Computed values

Q: What does ωB97M-V/C-PCM//B3LYP-D4 give for the aqueous-phase hydrolysis of the Si-O linkage by water in the Si(OSiH3)3-OH cluster representing SiO2 (3 further explicit waters, in pure water, associative path) (remark: this method missed its lab check; in ωB97M-V/SMD it lies below a neighboring minimum, so is no barrier from that side)?
A: The Gibbs free energy of the first transition state (Si-O bond formation) relative to the separated reactants at 25 °C is 57.0 kJ mol⁻¹, the Gibbs energy ΔG of transition state 2 (transfer of hydrogen) relative to the infinitely separated reactants at 25 °C is 83.6 kJ mol⁻¹, the G(TS3, H transfer) − G(isolated reactants) at 25 °C is 81.3 kJ mol⁻¹ and the ΔG_TS4 relative to the sum of the isolated reactants (Si-O scission, T = 25 °C) is 51.7 kJ mol⁻¹.

Q: What does RPBE//rev-vdW-DF2 give for the step in which adsorbed Al(CH3)3Cl and adsorbed CoCl react to give adsorbed Al(CH3)2Cl and adsorbed Co(CH3)Cl on Al/Co-terminated CoAl(110) (remark: the program warned about an electronic state; the path may rise further; only an estimate, as no saddle converged)?
A: The activation barrier with respect to the separately adsorbed reactants is 1.07 eV.